Simulation summary

gaseous Fe(O2CH)2, name: bis(formato)iron
functional: ωB97M-V//ωB97X-D3(BJ)
Fe-centred 3d character of the orbital holding the additional electron in the structurally rearranged anion: 52 %
Fe-centred 4s character of the orbital holding the additional electron in the structurally rearranged anion: 44 %
excess-electron orbital RMS radius, rearranged anion: 1.5 angstrom